Simulation summary

crystal, space group, method, result
Ga3Ti4Sc2N3, C2/c, r2SCAN, maximum ρλ over the transport axes 58.5 ×10⁻¹⁶ Ω m²
AlAuBa, P213, r2SCAN, average Bader volume per Ba atom 29.6 Å^3; average Bader volume per Au atom 40.9 Å^3; average Bader volume per Al atom 15.4 Å^3